{"formula": "indium zinc oxide (amorphous, 1 In per 5 Zn)", "case": "In atom (bonded to 6 O; 3.84 Å from the defect) at an O vacancy holding two H (charge 0; as two H on metals; the missing O was bonded to 2 In and 2 Zn; nearest metals Zn at 2.1 Å, Zn at 2.1 Å, In at 2.2 Å, In at 2.8 Å and Zn at 3.2 Å)", "xc": "r²SCAN", "remark": "not checked against measurements; a learned potential made the glass; with the core hole its sign may differ", "ΔE_B(In 1s, initial state) with respect to the pristine-film In average [eV]": -0.51, "initial-state contribution to the In 1s binding energy shift, referenced to the same atom with no defect present [eV]": -0.17}
{"formula": "indium zinc oxide (amorphous, 2 In per 1 Zn)", "case": "In atom (bonded to 5 O; 3.19 Å from the defect) at interstitial H (charge -1; as a hydroxyl; nearest metals Zn at 2.4 Å, In at 2.8 Å, In at 2.9 Å, In at 3.0 Å and In at 3.1 Å)", "xc": "r²SCAN", "remark": "not checked against measurements; a learned potential made the glass; metals trap two of the electrons, and in HSE06 such forms are almost never as stable as charge +1; without the cell's charged background, about 0.2 eV higher per unit of positive charge; with the core hole its sign may differ", "ΔE_B(In 1s, initial state) with respect to the pristine-film In average [eV]": -0.29, "initial-state contribution to the In 1s binding energy shift, referenced to the same atom with no defect present [eV]": 0.13}
{"formula": "a-InGaZnO (In:Ga:Zn = 3:1:1)", "case": "In atom (bonded to 5 O; 3.99 Å from the defect) at an O vacancy (charge 0; the missing O was bonded to 2 In, 1 Ga and 1 Zn; nearest metals Ga at 1.4 Å, In at 2.0 Å, In at 2.2 Å, Zn at 2.6 Å and Ga at 3.2 Å)", "xc": "r²SCAN", "remark": "not checked against measurements; a learned potential made the glass; it may ionize in a larger cell; with the core hole its sign may differ", "ΔE_B(In 1s, initial state) with respect to the pristine-film In average [eV]": -0.29, "initial-state contribution to the In 1s binding energy shift, referenced to the same atom with no defect present [eV]": -0.18}
{"formula": "a-InGaZnO (In:Ga:Zn = 5:1:6)", "case": "In atom (neighbours O at 2.06, 2.15, 2.18 and 2.32 Å; H at 1.81 Å; nearest metal Zn at 3.10 Å; 1.81 Å from the defect) at an O vacancy with one H 2.5 Å away (charge -1; as H on metal; the missing O was bonded to 3 In; the metals nearest to the vacant site are In at 1.9 Å, In at 2.2 Å, In at 2.4 Å, In at 2.5 Å and Ga at 3.6 Å)", "xc": "r²SCAN", "remark": "not checked against measurements; a learned potential made the glass; it may ionize in a larger cell; metals trap two of the electrons, and in HSE06 such forms are almost never as stable as charge +1; includes a lasting rearrangement of the glass; without the cell's charged background, about 0.2 eV higher per unit of positive charge; with the core hole its sign may differ", "ΔE_B(In 1s, initial state) with respect to the pristine-film In average [eV]": 0.51, "initial-state contribution to the In 1s binding energy shift, referenced to the same atom with no defect present [eV]": 0.56}
{"formula": "amorphous In-Ga oxide (In:Ga = 3:1)", "case": "In atom (neighbours O at 2.04, 2.05, 2.14 and 2.31 Å; nearest metal Ga at 3.09 Å; 2.71 Å from the defect) at an O vacancy (charge +2; the missing O was bonded to 2 In and 1 Ga; nearest metals Ga at 2.1 Å, In at 2.5 Å, In at 2.7 Å, In at 3.1 Å and In at 3.2 Å)", "xc": "r²SCAN", "remark": "not checked against measurements; a learned potential made the glass; without the cell's charged background, about 0.2 eV higher per unit of positive charge; with the core hole its sign may differ", "ΔE_B(In 1s, initial state) with respect to the pristine-film In average [eV]": 0.87, "initial-state contribution to the In 1s binding energy shift, referenced to the same atom with no defect present [eV]": 0.69}
{"formula": "a-InGaZnO (In:Ga:Zn = 5:1:3)", "case": "In atom (bonded to 6 O; 3.97 Å from the defect) at an O vacancy holding two H (charge +2; as one H on metal and a hydroxyl; the missing O was bonded to 2 In and 2 Zn; nearest metals In at 1.9 Å, Zn at 2.1 Å, Zn at 2.2 Å, In at 2.6 Å and Zn at 3.7 Å)", "xc": "r²SCAN", "remark": "not checked against measurements; a learned potential made the glass; without the cell's charged background, about 0.2 eV higher per unit of positive charge; with the core hole its sign may differ", "ΔE_B(In 1s, initial state) with respect to the pristine-film In average [eV]": -0.12, "initial-state contribution to the In 1s binding energy shift, referenced to the same atom with no defect present [eV]": 0.08}
{"formula": "amorphous In-Ga-Zn oxide (In:Ga:Zn = 4:1:1)", "case": "In atom (bonded to 6 O; 3.95 Å from the defect) at an O vacancy (charge 0; the missing O was bonded to 3 In; nearest metals In at 1.5 Å, In at 2.3 Å, In at 2.8 Å, In at 3.8 Å and In at 3.9 Å)", "xc": "r²SCAN", "remark": "not checked against measurements; a learned potential made the glass; includes a lasting rearrangement of the glass; with the core hole its sign may differ", "ΔE_B(In 1s, initial state) with respect to the pristine-film In average [eV]": -0.54, "initial-state contribution to the In 1s binding energy shift, referenced to the same atom with no defect present [eV]": -0.21}
{"formula": "a-InGaZnO (In:Ga:Zn = 2:3:1)", "case": "In atom (bonded to 5 O and 1 H; to 6 O without the defect; 2.23 Å from the defect) at an O vacancy holding one H (charge +1; as H on metal; the missing O was bonded to 2 In, 1 Ga and 1 Zn; nearest metals Ga at 2.1 Å, In at 2.2 Å, Zn at 2.3 Å, In at 2.9 Å and Ga at 3.5 Å)", "xc": "r²SCAN", "remark": "not checked against measurements; a learned potential made the glass; without the cell's charged background, about 0.2 eV higher per unit of positive charge; with the core hole its sign may differ", "ΔE_B(In 1s, initial state) with respect to the pristine-film In average [eV]": 0.49, "initial-state contribution to the In 1s binding energy shift, referenced to the same atom with no defect present [eV]": 0.36}